Simulation summary

PET-MAD corrected by r2SCAN+rVV10, by classical dynamics gives trigonal Ag1 Cl6 K1 Th1 (P-3) (element: Ag, temperature: 600, vacancies: 0) (remark: an upper limit) a log tracer diffusion coefficient of Ag (or its upper limit) at 600 K in the perfect crystal of -5.67 log₁₀ of cm²/s and a log10 of Ag's ionic conductivity (or its upper limit) at 600 K in the perfect crystal, in dynamics under a potential corrected by DFT of -0.80 S/cm.